Crystal  Space group  Case  Method  Remark  Result
lithium bismuth fluoride LiBiF<sub>6</sub>  No. 149  -  DFT (PBEsol)  -  heat of formation -2.2 eV per atom
AlGaO2Cl2  Pmm2  -  rVV10  -  CBM effective mass 0.40 mₑ
CaScNi2Ga2  P-3m1  -  MACE-MPA-0 (machine-learned potential)  -  lowest ω<sub>opt</sub>(Γ) (< 0 if imaginary) 91.90 cm⁻¹
Lu3C  Immm  on the lattice of Y3C  hybrid DFT (HSE06)  without LO-TO splitting  highest Γ-point phonon frequency 384 cm⁻¹
yttrium gold zinc germanide YAuZn<sub>2</sub>Ge  No. 107  -  PET-OMat-S (machine-learned potential)  -  lowest ω<sub>opt</sub>(Γ) (< 0 if imaginary) 61.73 cm⁻¹
ZnHg<sub>2</sub>CdSTe<sub>3</sub>  No. 38  -  HISS  -  calculated band gap 0.6 eV
YRu2Zn2C  P4/mmm  -  DFT (LDA)  doubtful: it includes the strain energy of another functional's geometry  heat of formation -0.3 eV per atom
ilmenite-type SnZnO<sub>3</sub>  No. 148  uniaxial [0001] strain of +1.2%  WC  -  strain energy 0.834 meV atom⁻¹; axial stress under uniaxial loading (tensile positive) 1.929 GPa
intermetallic RhCu<sub>7</sub>  No. 225  -  DFT (LDA)  -  calculated band gap 0.0 eV
magnesium palladium telluride MgPd<sub>5</sub>Te  No. 123  -  optB86b-vdW  -  density of electronic states g(E) within roughly 0.2 eV on either side of the Fermi level 0.271 states/eV per atom
intermetallic K<sub>3</sub>Ag<sub>3</sub>Bi<sub>2</sub>  No. 166  -  r²SCAN+D3(BJ)  doubtful  ⟨ε<sub>∞</sub>⟩ 9.495; zero-frequency electronic refractive index (directional average) 3.081
intermetallic Pd<sub>4</sub>Cu<sub>3</sub>  No. 146  -  DFT (LDA)  -  calculated band gap 0.0 eV